Computed values

Formula	Symmetry	Method	Remark	Mixing energy relative to EuZn2Si2 and EuZn2Ge2 in the I4/mmm structure [meV per atom]
orthorhombic Zn4Eu2Si3Ge	Amm2, orthorhombic	PBEsol+D3(BJ)+U	doubtful: it includes the strain energy of another functional's geometry	2.179